DFT results

PBE0-D3(BJ)/SMD//B3LYP-D4 with no outer waters predicts that the aqueous equilibrium [In(H2O)6]³⁺ + C9H6NO⁻ ⇌ [In(C9H6NO)(H2O)4]²⁺ + 2 H2O (ligand, in any protonation state: 8-hydroxyquinolinate) (remark: the same calculation in ωB97M-V/SMD missed its lab check; the method's mean absolute error on like measurements is 8.8 log units; a structure keeps a stray imaginary mode) has a log10 of the association constant at 25 °C of 24.6. r²SCAN predicts that N-doped Si (Fd-3m, 3.9×10²⁰ cm⁻³, 0.781 at.% substitutional N) (ordered neutral dopants, r2SCAN lattice parameters of the pristine host, site symmetry 3m, spin-orbit coupling neglected) (remark: not checked against measurements; another form is close in energy, and other methods may prefer it) has an atom-projected weight of N at the conduction band edge EC of 4.1 % and a conduction-band-edge spin splitting ΔEc (minority − majority) of -0.121 eV.